Calculated properties

rhombohedral ordered Sc₀.₆₂₅Al₀.₃₇₅N (space group R3̄m), at 12 GPa
functional: PBEsol
remark: doubtful: the gap is so narrow that the bands may be inverted
hole mass (harmonic mean over directions): 0.435 m_e